w-AlN, Mg on the Al site next to the N vacancy, charge +1, spin 1/2, about Cs symmetry, nucleus: Al with 3 N at 1.82 to 1.83 Å, 3.6 Å from the atom with the most spin
functional: DD-PBE0 on HSE06 geometries
quadrupole coupling constant C$_Q$(²⁷Al): 28.4 MHz
∫(ρ↑ − ρ↓) dV over the atom's Voronoi cell: 0.098 electrons